* GeP4Rb2Zn3 [C222]: r2SCAN meta-GGA volume 23 Å³ per atom
* Sc-Cu-Ga compound Sc4CuGa3 [R-3m], He_i center: r2SCAN meta-GGA change of the cell's net moment with one He atom added 0.00 μB
* Zr3Be2B4 (zirconium beryllium boride) [C2/m]: r2SCAN meta-GGA density 5.52 g/cm³, energy above competing phases 12 meV/atom, cohesive energy 6.28 eV/atom, states at Fermi level 0.29 per eV per atom
* Mg-Pd-Au compound MgPd4Au4 [I4/mmm]: r2SCAN meta-GGA net magnetic moment 0.0 μB per atom
* Fe-Co compound Fe3Co2 [I4/mmm], (110) surface plane: r2SCAN meta-GGA work function 4.9 eV
* AgMg2AlS4 (silver magnesium aluminum sulfide) [Pmn21]: r2SCAN+rVV10 volume 22 Å³ per atom
* Cu16N32NbP15 [I-4]: r2SCANh theoretical band gap with spin-orbit coupling 2.42 eV, density 5.40 g/cm³, energy above competing phases 19 meV/atom
* PtAl15W8O48 (platinum aluminum tungsten oxide) [C2]: HSE06 hybrid DFT theoretical band gap 1.3 eV
* Mo4GaAlC2 (molybdenum gallium aluminum carbide) [P-6m2]: r2SCAN meta-GGA formation energy -0.1 eV per atom
* Sc3GaN2 (scandium gallium nitride) [P63/mmc], (10-11) surface plane: DFT-LDA surface energy 1.7 J/m²
* B4Co4N3Y3 [I4/mmm], v_N^{×} center, N-rich: r2SCAN meta-GGA formation energy 2.2 eV
* Y4Ga2O9 [P21/c]: r2SCAN meta-GGA binding energy of a hydrogen-like donor 45.6 meV, orbital radius of a hydrogen-like donor 10.7 Å, static permittivity that screens a point charge 14.7